First-principles data

| compound | system | functional | remark | result |
|---|---|---|---|---|
| W native oxide, modeled as a-WO<sub>3</sub> with 4.1 OH/nm² | reaction O-H* + HfCpCl3 → O-Hf(C5H5)Cl2* + HCl (HfCpCl3 = trichloro(cyclopentadienyl)hafnium), 1.46 nm² surface unit cell | r2SCAN+rVV10 | one patch of a glass that a learned potential made | transition-state Bader charge of the reacting O atom -1.13 e; transition-state Bader charge of the reacting H atom 0.45 e; transition-state Bader charge of the reacting Hf atom 2.42 e; transition-state Bader charge of the reacting Cl atom -0.47 e |
| amorphous SiO2 with 4.1 OH per nm² | reaction O-H* + MoO2Cl2 → O-MoO2Cl* + HCl at a full inhibitor layer of butanoic acid (bound by nPrCOOH + OH* → C4H7O2* + H2O; 3.4 per nm²), less one molecule per cell,, 1.45 nm² cell | r2SCAN+rVV10 | one patch of a glass that a learned potential made; the slab has a lower form | transition-state Bader charge of the reacting O atom -1.43 e; transition-state Bader charge of the reacting H atom 0.49 e; transition-state Bader charge of the reacting Mo atom 2.63 e; transition-state Bader charge of the reacting Cl atom -0.53 e |
| hydroxylated monoclinic ZrO<sub>2</sub>(-111) with 4.5 bridging OH nm⁻² | reaction O-H* + MoOF4 → O-MoOF3* + HF, 1.33 nm² surface unit cell | r2SCAN+rVV10 | - | transition-state Bader charge of the reacting O atom -1.14 e; transition-state Bader charge of the reacting H atom 0.71 e; transition-state Bader charge of the reacting Mo atom 2.89 e; transition-state Bader charge of the reacting F atom -0.72 e |
| amorphous HfO<sub>2</sub> with 6.7 OH per 100 Å² of surface | reaction O-H* + HfCpCl3 → O-HfCl3* + CpH (HfCpCl3 = trichloro(cyclopentadienyl)hafnium) at a full inhibitor layer of (dimethylamino)trimethylsilane (bound by SiMe3(NMe2) + H* → SiC3H9* + C2H7N; 2.5 per nm²), less one molecule per cell,, 1.19 nm² surface unit cell | r2SCAN+rVV10 | one patch of a glass that a learned potential made | transition-state Bader charge of the reacting O atom -1.27 e; transition-state Bader charge of the reacting H atom 0.40 e; transition-state Bader charge of the reacting Hf atom 2.53 e; transition-state Bader charge of the reacting C atom -0.18 e |
| clean platinum (111) surface | reaction [C5H6O2]H* + HfCl4 → [C5H6O2]HfCl3* + HCl at a full inhibitor layer of acetylacetone (enol) (bound by Hacac → C5H7O2* + ½ H2; 2.4 per nm²), 1.67 nm² surface unit cell | r2SCAN+rVV10 | - | transition-state Bader charge of the reacting O atom -1.25 e; transition-state Bader charge of the reacting H atom 0.47 e; transition-state Bader charge of the reacting Hf atom 2.54 e; transition-state Bader charge of the reacting Cl atom -0.50 e |
| hydroxylated bixbyite In<sub>2</sub>O<sub>3</sub>(111), OH_br density = 3.4 nm⁻² (br = bridging) | reaction O-H* + O-ZnEt* → (O)2Zn* + C2H6 (later ligand exchange; following O-H* + ZnEt2 → O-ZnEt* + C2H6; the grafted Zn is bonded to one O and one OH of the surface), surface cell area 1.78 nm² | r2SCAN+rVV10 | the saddle covers only part of the step | transition-state Bader charge of the reacting O atom -1.27 e; transition-state Bader charge of the reacting H atom 0.34 e; transition-state Bader charge of the reacting Zn atom 1.21 e; transition-state Bader charge of the reacting C atom -0.34 e |
| model of the native oxide film on cobalt, wurtzite CoO(0001) with bridging OH at a surface density of 5.7 nm⁻² | reaction [C5H7O2]* + Ru(tmm)(CO)3 → [C5H7O2]Ru(tmm)(CO)2* + CO (Ru(tmm)(CO)3 = tricarbonyl(trimethylenemethane)ruthenium) at a full inhibitor layer of acetylacetone (enol) (bound by Hacac + OH* → C5H7O2* + H2O; 2.8 per nm²), less one molecule per cell,, 1.40 nm² surface unit cell | r2SCAN+rVV10 | - | transition-state Bader charge of the reacting O atom -1.22 e; transition-state Bader charge of the reacting Ru atom 0.85 e; transition-state Bader charge of the reacting C atom 1.19 e |
| 4H-SiC(0001), with one OH on each top Si atom | reaction O-H* + Hf(NMe2)4 → O-Hf(NMe2)3* + HNMe2 (first ligand exchange), surface cell area 0.98 nm² | r2SCAN+rVV10 | on the hexagonally stacked one of this polytype's two terraces | transition-state Bader charge of the reacting O atom -1.53 e; transition-state Bader charge of the reacting H atom 0.59 e; transition-state Bader charge of the reacting Hf atom 2.44 e; transition-state Bader charge of the reacting N atom -1.23 e |
| clean alpha-Al<sub>2</sub>O<sub>3</sub> (0001) | reaction H2 → H* + H* (dissociative adsorption), surface cell area 1.37 nm² | r2SCAN+rVV10 | - | transition-state Bader charge of the reacting O atom -1.58 e; transition-state Bader charge of the reacting Al atom 2.55 e |
| NH<sub>2</sub>/OH/NH-terminated amorphous Si<sub>2</sub>N<sub>2</sub>O (1.7, 3.4 and 3.4 groups/nm², respectively) | reaction O-H* + SnCl4 → O-SnCl3* + HCl, 1.18 nm² surface unit cell | r2SCAN+rVV10 | one patch of a glass that a learned potential made; the slab has a lower form | transition-state Bader charge of the reacting O atom -1.45 e; transition-state Bader charge of the reacting H atom 0.61 e; transition-state Bader charge of the reacting Sn atom 2.20 e; transition-state Bader charge of the reacting Cl atom -0.69 e |
| amorphous TiO<sub>2</sub> with 4.1 OH per 100 Å² of surface | reaction O-H* + Ru(EtCp)2 → O-Ru(EtCp)* + EtCpH (Ru(EtCp)2 = bis(ethylcyclopentadienyl)ruthenium) at a full inhibitor layer of trimethoxy(propyl)silane (bound by Si(nPr)(OMe)3 + H* → SiC5H13O2* + CH4O; 2.0 per nm²), less one molecule per cell,, 1.46 nm² surface unit cell | r2SCAN+rVV10 | one patch of a glass that a learned potential made | transition-state Bader charge of the reacting O atom -1.12 e; transition-state Bader charge of the reacting H atom 0.44 e; transition-state Bader charge of the reacting Ru atom 0.80 e; transition-state Bader charge of the reacting C atom -0.18 e |
| clean ruthenium (0001) surface | reaction iPrOH → OiPr* + H* (by O-H scission; iPrOH = isopropanol), 1.01 nm² surface unit cell | r2SCAN+rVV10 | - | transition-state Bader charge of the reacting O atom -1.03 e; transition-state Bader charge of the reacting H atom 0.10 e |